compound	symmetry	case	theory	remark	specific surface energy [J/m^2]
Cu2 Se4 Si1(101) surface	I4̄2m	9.5 Å film	r2SCAN+SOC	doubtful: it includes the strain energy of another functional's geometry	0.32
B1 Ge1 Na1 O4(100) surface	I4̄	7.2 Å film	DFT-r2SCAN	-	0.92